Computed values

r2SCAN+rVV10 predicts that a (010) slab of Ag2MgGeO4 (Pc, No. 7) has a VBM depth below vacuum (semi-local functional) of 5.67 eV and an electron affinity Eea calculated with a semilocal XC functional of 4.70 eV.